First-principles data

HSE06+D3 predicts that a sheet of BaSeS (Cmcm) (3 layers) has an E_vac − E_CBM of 3.09 eV.
rVV10 predicts that a sheet of Hf4ZrS5Se5 (Cm) (2 layers) has an E_vac − E_CBM of 5.17 eV.